Simulation summary

Zn2HgMgTeSe3 (space group Cm), -3% isotropic strain within the (001) plane | HSE06 hybrid DFT | maximum distance from Mg to its first-shell neighbors 2.743 Å | lattice strain Δd/d0 of the (001) planes 3.560 %
Mg3Zn3S5Se (space group P1), -2.4% uniaxial strain along [100] | HSE06 hybrid DFT | maximum distance from Mg to its first-shell neighbors 2.545 Å | avg. transverse strain εT 0.786 %